DFT results

rhombohedral Ge2Si2C [R3m] was studied in PBEsol, where its D(E) averaged from about 0.2 eV below to about 0.2 eV above E_F equals 0.150 states/eV per atom, its shear modulus (VRH average) equals 49.08 GPa, its isotropic Young's modulus in the Voigt–Reuss–Hill (VRH) scheme equals 125.7 GPa, its c11 equals 144.8 GPa, its c12 equals 46.71 GPa and its c13 equals 68.13 GPa.
Within LDA, epsilon1-Cu3Ge [Pmmn] (under biaxial strain of -0.75% in the (001) plane) is found to have a D(E) averaged from about 0.2 eV below to about 0.2 eV above E_F of 0.280 states/eV per atom.
Within HSE06, L12 AuPd3 [Pm-3m] is found to have a D(E) averaged from about 0.2 eV below to about 0.2 eV above E_F of 0.816 states/eV per atom.
Within LDA, trigonal HfSeTe [P3m1] (under 3 GPa pressure) is found to have a D(E) averaged from about 0.2 eV below to about 0.2 eV above E_F of 0.287 states/eV per atom.
Within vdW-DF-C09, tetragonal AgZn2BaGe [I4mm] is found to have a D(E) averaged from about 0.2 eV below to about 0.2 eV above E_F of 0.386 states/eV per atom.
Within HSE06, rhombohedral Ru2N [R-3m] (under 8 GPa pressure) is found to have a D(E) averaged from about 0.2 eV below to about 0.2 eV above E_F of 0.771 states/eV per atom and a ⟨v_F⟩ of 5.293 10⁵ m/s.
Within TPSS, 4H-Ag [P63/mmc] is found to have a D(E) averaged from about 0.2 eV below to about 0.2 eV above E_F of 0.277 states/eV per atom and a ⟨v_F⟩ of 13.59 10⁵ m/s.
CoPtB2 [Amm2] (on the lattice of CoNiB2) was studied in HSE06, where its D(E) averaged from about 0.2 eV below to about 0.2 eV above E_F equals 0.240 states/eV per atom and its ⟨v_F⟩ equals 6.949 10⁵ m/s.
Within TPSS, trigonal Ti2HfC2N [P3m1] is found to have a D(E) averaged from about 0.2 eV below to about 0.2 eV above E_F of 0.216 states/eV per atom.
Within AM05, tetragonal InPd6Hf [P4/mmm] is found to have a D(E) averaged from about 0.2 eV below to about 0.2 eV above E_F of 0.409 states/eV per atom.
Within HSE06, tetragonal Ni2ZrP2 [I4/mmm] (under biaxial strain of -1% in the (100) plane) is found to have a D(E) averaged from about 0.2 eV below to about 0.2 eV above E_F of 0.168 states/eV per atom, a strain energy E_s of 3.059 meV atom⁻¹ and an average in-plane stress (tensile positive) of -3.955 GPa.
tetragonal Ta4N3 [I4/mmm] (ε_[001] = +1.6%, uniaxial) was studied in TM, where its D(E) averaged from about 0.2 eV below to about 0.2 eV above E_F equals 0.299 states/eV per atom.
Within r2SCAN+rVV10, hexagonal SnCu3 [P63/mmc] (under biaxial strain of -1.5% in the (11-20) plane) is found to have a D(E) averaged from about 0.2 eV below to about 0.2 eV above E_F of 0.270 states/eV per atom and an average in-plane stress (tensile positive) of -2.588 GPa.
Within PBEsol+SOC, rhombohedral CdRh3Ca2 [R-3m] is found to have a D(E) averaged from about 0.2 eV below to about 0.2 eV above E_F of 0.896 states/eV per atom.
Within r2SCAN+D3(BJ)-ATM, Au2CuSn [R3m] (-1.5% biaxial strain in the (10-10) plane) is found to have a D(E) averaged from about 0.2 eV below to about 0.2 eV above E_F of 0.324 states/eV per atom, a ⟨v_F⟩ of 9.984 10⁵ m/s and an average in-plane stress (tensile positive) of -0.128 GPa.
tetragonal Ag2Pt4Mg2B [I4/mmm] was studied in vdW-DF2, where its D(E) averaged from about 0.2 eV below to about 0.2 eV above E_F equals 0.274 states/eV per atom.
Within v2-sregTM, rhombohedral V2NbS6 [R-3] is found to have a D(E) averaged from about 0.2 eV below to about 0.2 eV above E_F of 0.589 states/eV per atom, a spin polarization near E_F of 45.63 % and a maximum site-projected spin moment of 1.078 μ_B.
tetragonal GaInAg2 [P4/mmm] was studied in r2SCAN+rVV10, where its D(E) averaged from about 0.2 eV below to about 0.2 eV above E_F equals 0.313 states/eV per atom.
anti-CdI2-type Ti2O [P-3m1] was studied in HSE12s, where its D(E) averaged from about 0.2 eV below to about 0.2 eV above E_F equals 0.253 states/eV per atom and its ⟨v_F⟩ equals 5.320 10⁵ m/s.
Within r2SCAN+rVV10, trigonal Ti3S4Te2 [P-3m1] is found to have a D(E) averaged from about 0.2 eV below to about 0.2 eV above E_F of 0.354 states/eV per atom, a shear modulus (VRH average) of 23.40 GPa, an isotropic Young's modulus in the Voigt–Reuss–Hill (VRH) scheme of 57.73 GPa, a c11 of 115.5 GPa, a c12 of 28.40 GPa and a c13 of 11.10 GPa.
tetragonal NiRuCaSi2 [I-4m2] (lattice parameters set to CaRuPtSi2 values) was studied in HSE06, where its D(E) averaged from about 0.2 eV below to about 0.2 eV above E_F equals 0.280 states/eV per atom.
trigonal SnSi3Ge4 [P3m1] (under 1 GPa pressure) was studied in optB88-vdW, where its D(E) averaged from about 0.2 eV below to about 0.2 eV above E_F equals 0.111 states/eV per atom.
Within LDA, hexagonal InGeSb [P63mc] (lattice parameters set to InSnSb values) is found to have a D(E) averaged from about 0.2 eV below to about 0.2 eV above E_F of 0.415 states/eV per atom.
orthorhombic TaW3 [Pmm2] was studied in r2SCAN+rVV10+SOC (remark: doubtful), where its D(E) averaged from about 0.2 eV below to about 0.2 eV above E_F equals 0.676 states/eV per atom.